Q: What does Tersoff (force field) give for ordered Ge0.3Si0.7 in Cm, no. 8?
A: The ΘD (elastic) is 486.7 K.